[HSE06] silicon-I, In-Fe pair (In_Si–Feᵢ), charge 0, spin 3/2, about C2v symmetry, nucleus: Si with 4 Si at 2.35 to 2.39 Å and 1 Fe at 2.81 Å, 2.81 Å from the atom with the most spin: net spin within the atom's Voronoi cell = -0.022 electrons, net s-electron spin within the atom's projector augmented-wave sphere = 0.001 electrons, p contribution to the site's PAW-sphere spin magnetisation = -0.012 electrons, d-projected spin magnetization within the atom's PAW sphere = 0.002 electrons